Relaxed structures from a DFT study of atomic H adsorbed on Si-terminated MnP-type RhSi(011) (axes b < a < c) precovered with 18.9 F per nm²

They can include metastable forms and reference structures, such as a clean host or a free molecule. Learned potentials proposed many of the starting structures, and made any amorphous part.

A slab (F30Rh48Si48), relaxed in rev-vdW-DF2 with the first 48 atoms held:
126
Lattice="13.2151 0 0 -5.5688 11.9845 0 0 0 22.5" pbc="T T F"
Si 12.645 1.027 6
Si 5.431 1.414 6
Si 7.949 4.023 6
Si 0.735 4.41 6
Si 3.253 7.019 6
Si 9.255 7.406 6
Si -1.443 10.016 6
Si 4.559 10.403 6
Rh 10.353 0.718 6.726
Rh 1.421 2.201 6.726
Rh 5.657 3.714 6.726
Rh 9.94 5.197 6.726
Rh 0.961 6.71 6.726
Rh 5.244 8.194 6.726
Rh -3.735 9.707 6.726
Rh 0.548 11.19 6.726
Rh 3.475 0.243 6.992
Rh 7.711 1.756 6.992
Rh -1.221 3.239 6.992
Rh 3.015 4.752 6.992
Rh 7.298 6.235 6.992
Rh -1.681 7.748 6.992
Rh 2.602 9.231 6.992
Rh 6.838 10.744 6.992
Si 3.701 2.543 7.718
Si 9.702 2.93 7.718
Si -0.995 5.539 7.718
Si 5.006 5.926 7.718
Si 7.524 8.535 7.718
Si 0.31 8.922 7.718
Si 2.828 11.531 7.718
Si -4.386 11.918 7.718
Si 0.161 2.173 8.795
Si 6.162 2.559 8.795
Si 8.68 5.169 8.795
Si 1.466 5.556 8.795
Si 3.984 8.165 8.795
Si -3.23 8.552 8.795
Si -0.712 11.161 8.795
Si 5.289 11.548 8.795
Rh 6.848 0.35 9.521
Rh 11.084 1.863 9.521
Rh 2.152 3.346 9.521
Rh 6.388 4.859 9.521
Rh -2.544 6.343 9.521
Rh 1.692 7.856 9.521
Rh 5.975 9.339 9.521
Rh -3.004 10.852 9.521
Rh 4.232 1.413 9.762
Rh 8.425 2.92 9.821
Rh -0.456 4.406 9.786
Rh 3.729 5.906 9.784
Rh 8.055 7.405 9.762
Rh -0.967 8.912 9.821
Rh 3.367 10.398 9.786
Rh 7.552 11.898 9.785
Si 1.948 1.088 10.41
Si 10.478 4.074 10.43
Si 5.771 7.08 10.41
Si 1.086 10.067 10.43
Si 9.124 0.726 10.577
Si 4.421 3.744 10.574
Si -0.268 6.718 10.577
Si 8.244 9.736 10.574
Si 5.452 0.272 11.566
Si 11.595 0.659 11.604
Si 0.864 3.376 11.601
Si 9.275 6.265 11.565
Si 2.203 6.651 11.604
Si 4.687 9.368 11.601
Si 6.875 3.579 11.807
Si -2.516 9.571 11.806
Rh 11.748 2.96 12.083
Rh 6.976 5.94 12.055
Rh 2.356 8.952 12.083
Rh -2.415 11.932 12.054
Rh 0.587 1.106 12.243
Rh 7.453 1.262 12.175
Rh 4.41 7.099 12.243
Rh -1.939 7.254 12.175
Rh 9.2 4.082 12.299
Rh -0.192 10.074 12.299
Rh 4.908 2.472 12.389
Rh 2.949 4.421 12.377
Rh 8.731 8.464 12.389
Rh 6.772 10.414 12.377
Rh 0.35 5.701 12.578
Rh 4.173 11.693 12.578
F 7.072 3.704 13.525
F -2.321 9.696 13.525
F -1.528 4.804 13.748
F 2.296 10.796 13.746
F 3.115 1.847 13.833
F 6.938 7.839 13.833
F 5.648 5.665 14.099
F -3.744 11.658 14.1
F 11.4 2.188 14.229
F 2.008 8.18 14.229
Si 6.789 0.082 14.295
F 0.775 1.968 14.302
Si -2.604 6.075 14.296
F 4.598 7.96 14.301
Si 10.091 1.209 14.385
Si 2.011 3.067 14.383
Si 4.262 4.832 14.363
Si 0.699 7.201 14.385
Si 5.834 9.059 14.383
Si 8.084 10.825 14.363
F 5.769 1.366 14.512
F 8.936 2.324 14.504
F 9.427 4.946 14.467
F 9.591 7.359 14.511
F -0.456 8.316 14.503
F 0.036 10.938 14.467
F 0.926 4.312 14.595
F 4.749 10.304 14.595
F 4.875 3.649 15.231
F 8.697 9.641 15.231
F 3.467 5.781 15.367
F 7.289 11.773 15.367
F 7.574 0.22 15.674
F -1.821 6.214 15.675
F 10.275 0.621 15.835
F 0.883 6.613 15.834
F 2.487 3.002 15.899
F 6.31 8.994 15.899

A slab (F30HRh48Si48), relaxed in rev-vdW-DF2 with the first 48 atoms held:
127
Lattice="13.2151 0 0 -5.5688 11.9845 0 0 0 25" pbc="T T F"
Si 12.645 1.027 6
Si 5.431 1.414 6
Si 7.949 4.023 6
Si 0.735 4.41 6
Si 3.253 7.019 6
Si 9.255 7.406 6
Si -1.443 10.016 6
Si 4.559 10.403 6
Rh 10.353 0.718 6.726
Rh 1.421 2.201 6.726
Rh 5.657 3.714 6.726
Rh 9.94 5.197 6.726
Rh 0.961 6.71 6.726
Rh 5.244 8.194 6.726
Rh -3.735 9.707 6.726
Rh 0.548 11.19 6.726
Rh 3.475 0.243 6.992
Rh 7.711 1.756 6.992
Rh -1.221 3.239 6.992
Rh 3.015 4.752 6.992
Rh 7.298 6.235 6.992
Rh -1.681 7.748 6.992
Rh 2.602 9.231 6.992
Rh 6.838 10.744 6.992
Si 3.701 2.543 7.718
Si 9.702 2.93 7.718
Si -0.995 5.539 7.718
Si 5.006 5.926 7.718
Si 7.524 8.535 7.718
Si 0.31 8.922 7.718
Si 2.828 11.531 7.718
Si -4.386 11.918 7.718
Si 0.161 2.173 8.795
Si 6.162 2.559 8.795
Si 8.68 5.169 8.795
Si 1.466 5.556 8.795
Si 3.984 8.165 8.795
Si -3.23 8.552 8.795
Si -0.712 11.161 8.795
Si 5.289 11.548 8.795
Rh 6.848 0.35 9.521
Rh 11.084 1.863 9.521
Rh 2.152 3.346 9.521
Rh 6.388 4.859 9.521
Rh -2.544 6.343 9.521
Rh 1.692 7.856 9.521
Rh 5.975 9.339 9.521
Rh -3.004 10.852 9.521
Rh 8.425 2.912 9.715
Rh 4.219 1.405 9.752
Rh -0.45 4.409 9.807
Rh 3.745 5.911 9.766
Rh 8.047 7.375 9.754
Rh 3.384 10.419 9.783
Rh 7.551 11.877 9.777
Rh -0.969 8.921 9.854
Si 10.472 4.059 10.428
Si 5.778 7.08 10.415
Si 1.084 10.085 10.424
Si 1.931 1.102 10.455
Si -0.266 6.729 10.53
Si 9.08 0.777 10.608
Si 4.545 3.731 10.567
Si 8.306 9.736 10.561
Si 5.411 0.325 11.583
Si 11.582 0.671 11.593
Si 9.097 6.134 11.613
Si 2.213 6.679 11.621
Si 4.737 9.281 11.588
Si 0.846 3.307 11.73
Rh 6.827 5.539 12.003
Rh 2.423 8.962 12.049
Rh -2.425 11.816 12.025
Rh 11.721 2.957 12.116
Rh 2.838 4.412 12.096
Rh -2.006 7.058 12.116
Si -2.406 9.382 12.155
Rh 0.586 1.025 12.305
Rh 9.121 3.901 12.268
Rh 4.485 7.003 12.269
Rh 8.69 8.39 12.331
Rh -0.11 10.143 12.333
Rh 7.396 1.175 12.38
Rh 4.75 2.453 12.442
Rh 0.33 5.658 12.502
Rh 6.773 10.312 12.528
Rh 4.157 11.609 12.57
Si 6.835 3.357 12.989
H 5.566 11.044 13.514
F 2.877 10.076 13.701
F -2.197 9.506 13.812
F -1.325 4.701 13.934
F 11.293 2.022 14.222
F 5.047 7.87 14.238
F 0.268 8.506 14.213
Si -4.866 11.035 14.25
F -3.402 11.834 14.171
F -2.204 6.802 14.342
Si 6.435 8.758 14.295
Si 3.309 4.293 14.359
F 9.532 4.609 14.431
Si 0.824 6.996 14.366
F 7.49 7.522 14.422
F 0.14 11.124 14.418
Si 6.761 0.403 14.53
Si 10.021 1.001 14.475
F 6.861 3.805 14.537
F 3.744 2.768 14.736
F 2.364 7.237 14.733
F 4.543 5.212 14.808
F 8.988 2.079 15.057
F 13.13 0.035 15.232
Si -2.434 5.354 15.184
F -4.414 9.804 15.173
F 5.925 1.416 15.428
F 0.484 2.635 15.448
F 2.171 4.631 15.427
F 2.275 11.785 15.538
F 10.482 0.11 15.698
F 0.116 6.463 15.691
F 6.254 9.392 15.736
F -1.688 4.389 16.216
F 9.935 6.15 16.293
Si 0.472 2.377 17.01
F 1.617 1.342 17.331
F 12.298 1.791 17.447
F 0.76 3.711 17.787

A slab (F30HRh48Si48), relaxed in rev-vdW-DF2 with the first 48 atoms held:
127
Lattice="13.2151 0 0 -5.5688 11.9845 0 0 0 25" pbc="T T F"
Si 12.645 1.027 6
Si 5.431 1.414 6
Si 7.949 4.023 6
Si 0.735 4.41 6
Si 3.253 7.019 6
Si 9.255 7.406 6
Si -1.443 10.016 6
Si 4.559 10.403 6
Rh 10.353 0.718 6.726
Rh 1.421 2.201 6.726
Rh 5.657 3.714 6.726
Rh 9.94 5.197 6.726
Rh 0.961 6.71 6.726
Rh 5.244 8.194 6.726
Rh -3.735 9.707 6.726
Rh 0.548 11.19 6.726
Rh 3.475 0.243 6.992
Rh 7.711 1.756 6.992
Rh -1.221 3.239 6.992
Rh 3.015 4.752 6.992
Rh 7.298 6.235 6.992
Rh -1.681 7.748 6.992
Rh 2.602 9.231 6.992
Rh 6.838 10.744 6.992
Si 3.701 2.543 7.718
Si 9.702 2.93 7.718
Si -0.995 5.539 7.718
Si 5.006 5.926 7.718
Si 7.524 8.535 7.718
Si 0.31 8.922 7.718
Si 2.828 11.531 7.718
Si -4.386 11.918 7.718
Si 0.161 2.173 8.795
Si 6.162 2.559 8.795
Si 8.68 5.169 8.795
Si 1.466 5.556 8.795
Si 3.984 8.165 8.795
Si -3.23 8.552 8.795
Si -0.712 11.161 8.795
Si 5.289 11.548 8.795
Rh 6.848 0.35 9.521
Rh 11.084 1.863 9.521
Rh 2.152 3.346 9.521
Rh 6.388 4.859 9.521
Rh -2.544 6.343 9.521
Rh 1.692 7.856 9.521
Rh 5.975 9.339 9.521
Rh -3.004 10.852 9.521
Rh -0.473 4.366 9.729
Rh 8.04 7.387 9.74
Rh 4.24 1.42 9.774
Rh 8.438 2.949 9.792
Rh 3.721 5.907 9.787
Rh -0.952 8.921 9.826
Rh 3.367 10.388 9.782
Rh 7.551 11.874 9.774
Si 1.956 1.068 10.401
Si 10.472 4.076 10.402
Si 5.774 7.063 10.413
Si 9.101 0.757 10.462
Si -0.247 6.689 10.504
Si 1.082 10.095 10.462
Si 4.468 3.765 10.583
Si 8.263 9.726 10.554
Si 5.447 0.394 11.628
Si 11.618 0.632 11.572
Si 0.877 3.31 11.582
Si 9.265 6.361 11.584
Si 4.614 9.245 11.569
Si 2.167 6.623 11.653
Rh 7.01 5.865 12.034
Si -2.404 9.518 11.988
Rh 11.774 2.932 12.074
Rh -1.879 7.211 12.116
Rh 2.327 8.964 12.119
Rh -2.428 11.905 12.083
Rh 0.581 1.034 12.235
Rh 7.559 1.174 12.173
Si 7.162 3.495 12.241
Rh 4.414 7.035 12.246
Rh 5.028 2.572 12.418
Rh 9.433 4.239 12.379
Rh 2.92 4.383 12.396
Rh 8.743 8.529 12.397
Rh -0.108 10.263 12.422
Rh 4.17 11.518 12.384
Rh 0.276 5.548 12.462
Rh 6.685 10.219 12.569
F -1.752 4.678 13.351
H 5.454 11.016 13.493
F 2.99 1.82 13.729
F -2.094 9.571 13.689
F 7.486 3.781 13.889
F 5.591 5.557 14.065
F 0.832 8.533 14.074
F -3.592 11.547 14.17
Si 9.746 0.815 14.323
F 0.668 1.939 14.305
F 10.754 2.094 14.284
Si 1.911 3.046 14.342
F -1.152 7.157 14.251
F 4.684 8.041 14.317
Si 6.162 8.756 14.343
Si 4.286 4.611 14.385
F 7.165 7.489 14.431
Si 8.218 10.735 14.362
F 2.162 6.667 14.535
Si 0.539 6.947 14.499
F 8.299 1.494 14.571
F 0.812 4.279 14.641
Si 0.479 11.109 14.556
F 5.765 0.679 14.806
F 5.049 3.231 14.781
F 2.033 10.858 14.894
F 9.345 5.762 15.032
F 8.747 9.496 15.241
F 7.438 11.69 15.372
F 10.1 0.066 15.672
F -0.347 10.372 15.694
F 2.484 2.942 15.827
F 3.85 5.232 15.775
F 6.091 9.368 15.806
F 0.303 6.743 16.058
Si 8.92 5.182 16.443
F 9.344 3.667 16.505
F 7.363 5.31 16.611
F 9.65 5.992 17.57

A slab (F30HRh48Si48), relaxed in rev-vdW-DF2 with the first 48 atoms held:
127
Lattice="13.2151 0 0 -5.5688 11.9845 0 0 0 25" pbc="T T F"
Si 12.645 1.027 6
Si 5.431 1.414 6
Si 7.949 4.023 6
Si 0.735 4.41 6
Si 3.253 7.019 6
Si 9.255 7.406 6
Si -1.443 10.016 6
Si 4.559 10.403 6
Rh 10.353 0.718 6.726
Rh 1.421 2.201 6.726
Rh 5.657 3.714 6.726
Rh 9.94 5.197 6.726
Rh 0.961 6.71 6.726
Rh 5.244 8.194 6.726
Rh -3.735 9.707 6.726
Rh 0.548 11.19 6.726
Rh 3.475 0.243 6.992
Rh 7.711 1.756 6.992
Rh -1.221 3.239 6.992
Rh 3.015 4.752 6.992
Rh 7.298 6.235 6.992
Rh -1.681 7.748 6.992
Rh 2.602 9.231 6.992
Rh 6.838 10.744 6.992
Si 3.701 2.543 7.718
Si 9.702 2.93 7.718
Si -0.995 5.539 7.718
Si 5.006 5.926 7.718
Si 7.524 8.535 7.718
Si 0.31 8.922 7.718
Si 2.828 11.531 7.718
Si -4.386 11.918 7.718
Si 0.161 2.173 8.795
Si 6.162 2.559 8.795
Si 8.68 5.169 8.795
Si 1.466 5.556 8.795
Si 3.984 8.165 8.795
Si -3.23 8.552 8.795
Si -0.712 11.161 8.795
Si 5.289 11.548 8.795
Rh 6.848 0.35 9.521
Rh 11.084 1.863 9.521
Rh 2.152 3.346 9.521
Rh 6.388 4.859 9.521
Rh -2.544 6.343 9.521
Rh 1.692 7.856 9.521
Rh 5.975 9.339 9.521
Rh -3.004 10.852 9.521
Rh 8.046 7.388 9.742
Rh 4.232 1.399 9.757
Rh 8.43 2.938 9.845
Rh -0.456 4.406 9.795
Rh 3.729 5.902 9.803
Rh -0.963 8.92 9.836
Rh 3.373 10.402 9.811
Rh 7.554 11.89 9.804
Si 1.953 1.096 10.415
Si 5.772 7.083 10.404
Si 1.101 10.061 10.444
Si 9.107 0.743 10.547
Si 10.481 4.085 10.459
Si 8.266 9.737 10.55
Si 4.425 3.739 10.573
Si -0.245 6.723 10.553
Si 9.267 6.281 11.547
Si 5.469 0.26 11.578
Si 11.61 0.663 11.571
Si 0.871 3.414 11.625
Si 2.208 6.633 11.616
Si 4.672 9.348 11.596
Si 6.935 3.535 11.841
Rh 6.988 5.911 12.034
Si -2.466 9.52 11.958
Rh -2.391 11.907 12.035
Rh 11.739 2.944 12.097
Rh -1.909 7.229 12.115
Rh 2.359 8.915 12.103
Rh 0.609 1.128 12.25
Rh 7.502 1.185 12.204
Rh 9.226 4.126 12.343
Rh 4.443 7.082 12.25
Rh -0.165 10.063 12.312
Rh 4.927 2.45 12.365
Rh 8.708 8.467 12.351
Rh 2.985 4.409 12.469
Rh 0.357 5.672 12.565
Rh 6.776 10.339 12.562
Rh 4.198 11.653 12.561
H 5.555 11.08 13.543
F 7.196 3.457 13.554
F -1.401 4.71 13.621
F -2.261 9.595 13.651
F 2.517 10.639 13.89
F 6.005 5.59 14.063
F 2.043 7.987 14.059
F -3.495 11.721 14.087
F 11.47 1.962 14.209
F -2.408 6.847 14.16
F 4.918 8.108 14.241
F 0.872 2.295 14.254
Si 2.302 3.105 14.316
Si 4.506 4.921 14.276
Si -4.925 10.952 14.341
Si 1.402 11.931 14.339
Si 10.12 1.071 14.435
F 9.517 4.845 14.385
Si 6.358 8.878 14.358
F 0.185 10.827 14.436
F 5.96 1.256 14.5
F 3.296 1.853 14.508
F 7.401 7.655 14.512
Si 0.733 7.004 14.645
F -0.241 8.272 14.742
F 9.056 2.189 14.82
Si -2.264 5.4 15.148
F 4.925 3.714 15.234
F 3.863 6.003 15.243
F -4.419 9.762 15.282
F 7.562 11.983 15.31
F -0.6 5.959 15.464
F 10.399 0.202 15.725
F 2.135 3.835 15.714
F 7.646 0.068 15.775
F 6.175 9.531 15.79
F 11.266 4 15.881
F 1.534 6.694 15.978
F 10.269 6.18 16.369

A slab (F30Rh48Si48), relaxed in rev-vdW-DF2 with the first 48 atoms held:
126
Lattice="13.2151 0 0 -5.5688 11.9845 0 0 0 25" pbc="T T F"
Si 12.645 1.027 6
Si 5.431 1.414 6
Si 7.949 4.023 6
Si 0.735 4.41 6
Si 3.253 7.019 6
Si 9.255 7.406 6
Si -1.443 10.016 6
Si 4.559 10.403 6
Rh 10.353 0.718 6.726
Rh 1.421 2.201 6.726
Rh 5.657 3.714 6.726
Rh 9.94 5.197 6.726
Rh 0.961 6.71 6.726
Rh 5.244 8.194 6.726
Rh -3.735 9.707 6.726
Rh 0.548 11.19 6.726
Rh 3.475 0.243 6.992
Rh 7.711 1.756 6.992
Rh -1.221 3.239 6.992
Rh 3.015 4.752 6.992
Rh 7.298 6.235 6.992
Rh -1.681 7.748 6.992
Rh 2.602 9.231 6.992
Rh 6.838 10.744 6.992
Si 3.701 2.543 7.718
Si 9.702 2.93 7.718
Si -0.995 5.539 7.718
Si 5.006 5.926 7.718
Si 7.524 8.535 7.718
Si 0.31 8.922 7.718
Si 2.828 11.531 7.718
Si -4.386 11.918 7.718
Si 0.161 2.173 8.795
Si 6.162 2.559 8.795
Si 8.68 5.169 8.795
Si 1.466 5.556 8.795
Si 3.984 8.165 8.795
Si -3.23 8.552 8.795
Si -0.712 11.161 8.795
Si 5.289 11.548 8.795
Rh 6.848 0.35 9.521
Rh 11.084 1.863 9.521
Rh 2.152 3.346 9.521
Rh 6.388 4.859 9.521
Rh -2.544 6.343 9.521
Rh 1.692 7.856 9.521
Rh 5.975 9.339 9.521
Rh -3.004 10.852 9.521
Rh 4.224 1.372 9.734
Rh 8.412 2.917 9.674
Rh 8.046 7.363 9.722
Rh -0.978 8.887 9.671
Rh -0.448 4.434 9.785
Rh 3.736 5.88 9.796
Rh 3.35 10.385 9.756
Rh 7.556 11.893 9.796
Si 10.409 4.107 10.444
Si 1.974 1.053 10.467
Si 5.808 7.027 10.467
Si 1.008 10.119 10.514
Si 4.564 3.668 10.623
Si 8.359 9.684 10.625
Si 8.872 0.822 10.682
Si -0.383 6.787 10.672
Si 0.943 3.398 11.595
Si 2.158 6.62 11.601
Si 4.69 9.262 11.571
Si 11.525 0.667 11.664
Si 8.331 5.886 11.693
Si -1.145 11.888 11.736
Rh 11.713 2.977 12.021
Rh -2.351 6.453 12.119
Rh 2.318 8.989 12.069
Rh 6.953 0.157 12.183
Rh 6.196 4.763 12.165
Rh -3.308 10.864 12.167
Rh 0.558 1.097 12.253
Rh 9.026 3.81 12.283
Rh 4.406 6.989 12.259
Rh 8.362 8.105 12.349
Rh -0.545 9.766 12.271
Rh 4.068 11.383 12.307
Rh 4.699 2.122 12.38
Rh 3.111 4.381 12.465
Rh 0.321 5.574 12.521
Rh 6.847 10.408 12.456
Si 6.989 2.516 12.69
Si -2.637 8.659 12.84
F -1.029 4.091 13.793
F 1.807 8.057 14.013
F 4.987 8.029 14.134
F 1.082 2.207 14.178
F -2.524 6.013 14.175
F 7.303 2.518 14.283
Si 2.499 3.034 14.302
Si 4.69 4.925 14.313
F 6.271 5.446 14.329
Si 6.298 9.017 14.293
F -3.52 11.635 14.337
F 9.853 3.796 14.416
F -2.783 8.731 14.445
Si -5.103 11.152 14.373
F 3.493 1.759 14.51
F 7.426 7.864 14.547
Si 3.316 11.61 14.506
F 1.685 11.884 14.478
Si 0.647 6.859 14.603
F -0.799 10.84 14.806
F -0.421 8.034 14.853
F 12.852 0.33 15.081
Si -2.091 4.66 15.208
F 3.983 6.014 15.223
F 4.917 3.666 15.28
F 3.357 10.247 15.324
F 9.492 0.783 15.397
F -0.584 5.647 15.478
F 8.344 10.062 15.521
F 2.261 3.717 15.71
F 5.892 9.661 15.683
F 1.563 6.548 15.857
F -1.5 3.392 16.005
F 10.281 5.327 16.396
Si -0.667 10.903 16.392
F 5.086 0.426 16.793
F 0.59 10.071 16.827
F -1.976 10.328 17.032
